{"compound": "Ti4AgTe8", "space_group": "F-43m", "method": "HSE06", "maximum absolute site-projected moment within Ti spheres [μB]": 0.73}
{"compound": "CeTlNa2I6", "space_group": "R3", "method": "HSE06", "maximum absolute site-projected moment within Ce spheres [μB]": 1.01}
{"compound": "Rb6CuSi2O8", "space_group": "P-1", "method": "HSE06", "maximum absolute site-projected moment within Cu spheres [μB]": 0.68}
{"compound": "TiZrTe3", "space_group": "P21/m", "method": "HSE06", "maximum absolute site-projected moment within Ti spheres [μB]": 0.83, "maximum absolute site-projected moment within Zr spheres [μB]": 0.17}
{"compound": "La2RbBr6", "space_group": "C2/m", "method": "HSE06", "maximum absolute site-projected moment within La spheres [μB]": 0.14}
{"compound": "BiCoO(AsO4)", "space_group": "P-1", "method": "HSE06", "maximum absolute site-projected moment within Co spheres [μB]": 2.62}
{"compound": "Rb2TlCu2Cl6", "space_group": "P-1", "method": "HSE06", "maximum absolute site-projected moment within Cu spheres [μB]": 0.41}
{"compound": "MnVO4", "space_group": "C2/m", "method": "HSE06", "maximum absolute site-projected moment within Mn spheres [μB]": 3.29}
{"compound": "cubic perovskite MnTlCl3", "method": "HSE06", "maximum absolute site-projected moment within Mn spheres [μB]": 4.43, "lab value": "MnTlCl3 (phase not stated): ordered moment = 4.7 μB (for Mn, 77 K)"}
{"compound": "Cr3O5", "space_group": "C2/c", "method": "HSE06", "maximum absolute site-projected moment within Cr spheres [μB]": 2.28, "maximum absolute site-projected moment within O spheres [μB]": 0.16}
{"compound": "V3CsF9", "space_group": "P6/mmm", "method": "HSE06", "maximum absolute site-projected moment within V spheres [μB]": 1.79}
{"compound": "manganotantalite (Ta2MnO6)", "method": "HSE06", "maximum absolute site-projected moment within Mn spheres [μB]": 4.25}